Simulation summary

* α-cristobalite SiO2(101) with a single-silanol density of 4.9 nm⁻², reaction In-O-H* + ZrCl4 → In-O-ZrCl3* + HCl (next cycle's ligand exchange; following O-H* + InMe3 → O-InMe2* + CH4 and then O-InMe2* + H2O → O-InMe(OH)* + CH4 and then O-InMe(OH)* + H2O → O-In(OH)2* + CH4; the grafted In is bonded to one O and one OH of the surface), 1.63 nm² cell: transition-state theory on r2SCAN+rVV10 (remark: this method missed its lab check on barriers; a lower path may exist; the products lie above the transition state; the starting surface has a lower form) lg(k/s⁻¹) for passage over the barrier from the adsorbed state at 100 °C -2.4, lg(k/s⁻¹) for passage over the barrier from the adsorbed state at 200 °C 0.9, lg(k/s⁻¹) for passage over the barrier from the adsorbed state at 300 °C 3.1, lg(k/s⁻¹) for passage over the barrier from the adsorbed state at 400 °C 4.6